Calculated properties

formula & system & method & remark & core-level O 1s binding-energy shift (relative to its element's mean in the defect-free film) [eV] \\
\hline
amorphous InGaZnO_x (In/Ga/Zn molar ratio 3/1/1) & O atom (neighbours Ga at 1.88 Å (which has 4 O), Zn at 2.04 Å (3 O), In at 2.12 Å (5 O), Zn at 2.15 Å (5 O); 2.56 Å from the defect) at an O vacancy (charge 0; the missing O was bonded to 2 In and 2 Zn; nearest metals In at 1.8 Å, Zn at 2.0 Å, Zn at 2.1 Å, In at 2.4 Å and Zn at 3.2 Å) & r2SCAN ΔSCF & not checked against measurements; a learned potential made the glass & 0.63 \\